DFT results

With r2SCAN shifted to the HSE06 gap, we obtain for U2NpN6 (C2/m, #12) a refractive index n (λ → ∞) of 3.94, a high-frequency dielectric constant ε_∞ of 15.5, a refractive index n (λ = 589 nm) of 4.89, a birefringence in the long-wavelength limit of 0.352, a Δn(589 nm) of 0.975 and a threshold energy for direct absorption of 1 per micrometer of 1.66 eV. Calculations on RbNa2BeF6 (C2/c, #15) with r2SCAN shifted to the HSE06 gap yield a refractive index n (λ → ∞) of 1.32, a high-frequency dielectric constant ε_∞ of 1.73, a refractive index n (λ = 589 nm) of 1.33, a birefringence in the long-wavelength limit of 0.129, a Δn(589 nm) of 0.154 and an Abbe coefficient of 29. Calculations on TmSbO4 (P21/c) with r2SCAN shifted to the HSE06 gap yield a refractive index n (λ → ∞) of 1.93, a high-frequency dielectric constant ε_∞ of 3.74, a refractive index n (λ = 589 nm) of 1.97, a birefringence in the long-wavelength limit of 0.044, a Δn(589 nm) of 0.045 and an Abbe coefficient of 42. Calculations on CuMgP4O12 (C2/c, #15) with r2SCAN shifted to the HSE06 gap yield a refractive index n (λ → ∞) of 1.58, a high-frequency dielectric constant ε_∞ of 2.49, a refractive index n (λ = 589 nm) of 1.59, a birefringence in the long-wavelength limit of 0.028, a Δn(589 nm) of 0.030 and an Abbe coefficient of 70. Calculations on Tl2Ag2ThS4 (C2/m, #12) with r2SCAN+rVV10 shifted to the HSE06 gap yield a refractive index n (λ → ∞) of 2.73, a high-frequency dielectric constant ε_∞ of 7.47, a refractive index n (λ = 589 nm) of 3.02, a birefringence in the long-wavelength limit of 0.077, a Δn(589 nm) of 0.082 and a threshold energy for direct absorption of 1 per micrometer of 2.34 eV. Calculations on Tl2HI2 (C2/m, #12) with r2SCAN shifted to the HSE06 gap + SOC yield a refractive index n (λ → ∞) of 2.48, a high-frequency dielectric constant ε_∞ of 6.14, a refractive index n (λ = 589 nm) of 2.81, a birefringence in the long-wavelength limit of 0.145, a Δn(589 nm) of 0.206 and a threshold energy for direct absorption of 1 per micrometer of 2.28 eV. With r2SCAN+U shifted to the HSE06 gap, we obtain for CoFeAlO4 (P4_122, #91) a refractive index n (λ → ∞) of 2.01, a high-frequency dielectric constant ε_∞ of 4.05, a refractive index n (λ = 589 nm) of 2.08, a birefringence in the long-wavelength limit of 0.000, a Δn(589 nm) of 0.000 and an Abbe coefficient of 18. Calculations on AgSbAsO6 (C2/c, #15) with r2SCAN shifted to the HSE06 gap yield a refractive index n (λ → ∞) of 2.35, a high-frequency dielectric constant ε_∞ of 5.53, a refractive index n (λ = 589 nm) of 3.69, a birefringence in the long-wavelength limit of 0.545, a Δn(589 nm) of 2.918 and a threshold energy for direct absorption of 1 per micrometer of 2.05 eV.